formula, symmetry, case, functional, remark, result
orthorhombic Dy3Cd5, Cmmm, -, r²SCAN, 4f moments left out, net magnetization 0.00 μB/atom
V4GaC3, P63/mmc, interstitial Co, r²SCAN, -, single-atom cobalt binding energy in the host -2.22 eV; excess volume of the cell with one added Co atom over the pristine cell 9.3 Å^3; Δμ_tot of the cell upon incorporation of a single Co atom 0.49 Bohr magnetons